First-principles data

Compound; System; Method; Remark; Result
dried amorphous SiO2 surface exposing strained Si sites (free OH density 1.4 nm⁻²); reaction AsH3 → AsH2* + H* (with the H going to the surface's O, opening one of the surface's Si-O bonds), 1.45 nm² cell, gas at 10 Pa; transition-state theory on rev-vdW-DF2//r²SCAN+rVV10; "this method missed its lab check on sticking probabilities; one patch of a glass that a learned potential made; the slab has a lower form"; "log10(net TOF / s⁻¹) at 150 °C, without competing reactions -6.8; log10(net TOF / s⁻¹) at 250 °C, without competing reactions -5.3; log10(net TOF / s⁻¹) at 350 °C, without competing reactions -4.2; log10(net TOF / s⁻¹) at 450 °C, without competing reactions -4.0"
NH2/NH-terminated amorphous Si3N4 (4.3 NH2/nm², 4.3 NH/nm²); reaction N-H* + Mo(PhEt)2 → N-Mo(PhEt)(PhEt·H)* (Mo(PhEt)2 = bis(ethylbenzene)molybdenum), 1.16 nm² cell, gas at 10 Pa; transition-state theory on HSE06-D3(BJ)//r²SCAN+rVV10; "r2SCAN+rVV10 missed its lab check on sticking probabilities; a lower path may exist; a structure isn't fully relaxed; crowded by its periodic images; its edge-sharing tetrahedra may be unusually reactive; one patch of a glass that a learned potential made; the product can fall back, so it assumes a further step that takes 1 s; the slab has a lower form; with estimated vibrations"; "log10(net TOF / s⁻¹) at 150 °C, without competing reactions -19.3; log10(net TOF / s⁻¹) at 250 °C, without competing reactions -18.7; log10(net TOF / s⁻¹) at 350 °C, without competing reactions -18.3; log10(net TOF / s⁻¹) at 450 °C, without competing reactions -17.9"
bare tungsten(110); "reaction [CHO2]* + MoCl5 → Cl* + [CHO2]MoCl4* at a full inhibitor layer of HCOOH (bound by HCOOH → CHO2* + ½ H2; 7.4 per nm²), less one molecule per cell,, 1.48 nm² cell, gas at 10 Pa"; transition-state theory on rev-vdW-DF2//r²SCAN+rVV10; "not checked against measurements; the product can fall back, so it assumes a further step that takes 1 s; with estimated vibrations"; "log10(net TOF / s⁻¹) at 250 °C, without competing reactions -2.6; log10(net TOF / s⁻¹) at 400 °C, without competing reactions -4.1; log10(net TOF / s⁻¹) at 550 °C, without competing reactions -6.0"
bare ruthenium(0001); "reaction Ru(chd)(CO)3 → Ru(chd)(CO)2* + CO* (Ru(chd)(CO)3 = tricarbonyl(1,3-cyclohexadiene)ruthenium) at a full inhibitor layer of acetylacetone (enol) (bound by Hacac → C5H7O2* + ½ H2; 2.5 per nm²), 1.57 nm² cell, gas at 10 Pa"; transition-state theory on optB88-vdW//r²SCAN+rVV10; "not checked against measurements; from a constrained structure, not a true saddle; the inhibitors move aside, over an unknown barrier; the top may be a constrained point on the way into the layer; with estimated vibrations"; "log10(net TOF / s⁻¹) at 150 °C, without competing reactions -8.0; log10(net TOF / s⁻¹) at 250 °C, without competing reactions -6.9; log10(net TOF / s⁻¹) at 350 °C, without competing reactions -6.1"
amorphous Al2O3 with 7.2 OH per nm²; "reaction [C4H7O2]* + MoCl5 → Cl* + [C4H7O2]MoCl4* at a full inhibitor layer of butanoic acid (bound by nPrCOOH + OH* → C4H7O2* + H2O; 4.5 per nm²), 1.11 nm² cell, gas at 10 Pa"; transition-state theory on optB88-vdW//r²SCAN+rVV10; "not checked against measurements; from a constrained structure, not a true saddle; in the adsorbed product the ligand only bridges to the surface; one patch of a glass that a learned potential made; the constraint may raise the top; the product can fall back, so it assumes a further step that takes 1 s; the slab has a lower form; with estimated vibrations"; "log10(net TOF / s⁻¹) at 250 °C, without competing reactions -8.2; log10(net TOF / s⁻¹) at 400 °C, without competing reactions -9.9; log10(net TOF / s⁻¹) at 550 °C, without competing reactions -10.9"
amorphous HfO2 with 6.7 OH per nm²; "reaction O-H* + HfCpCl3 → O-Hf(C5H5)Cl2* + HCl (HfCpCl3 = trichloro(cyclopentadienyl)hafnium) at a full inhibitor layer of (dimethylamino)trimethylsilane (bound by SiMe3(NMe2) + H* → SiC3H9* + C2H7N; 2.5 per nm²), less one molecule per cell,, 1.19 nm² cell, gas at 10 Pa"; transition-state theory on HSE06-D3(BJ)//r²SCAN+rVV10; "not checked against measurements; one patch of a glass that a learned potential made; with estimated vibrations"; "log10(net TOF / s⁻¹) at 150 °C, without competing reactions -0.2; log10(net TOF / s⁻¹) at 250 °C, without competing reactions 1.4; log10(net TOF / s⁻¹) at 350 °C, without competing reactions 0.9"
pristine (100) surface of TiN; "reaction Ru(EtCp)2 → C14H17Ru* + H* (by C-H scission, on the surface's metal atoms; Ru(EtCp)2 = bis(ethylcyclopentadienyl)ruthenium) at a full inhibitor layer of 1,3-dimethylimidazol-2-ylidene (bound by IMe → C5H7N2* + ½ H2; 3.4 per nm²), 1.78 nm² cell, gas at 10 Pa"; transition-state theory on rev-vdW-DF2//r²SCAN+rVV10; "not checked against measurements; assumes that the H is carried off; its electronic state is in doubt; other bonds change too; with estimated vibrations"; "log10(net TOF / s⁻¹) at 150 °C, without competing reactions -16.1; log10(net TOF / s⁻¹) at 250 °C, without competing reactions -13.2; log10(net TOF / s⁻¹) at 350 °C, without competing reactions -11.2"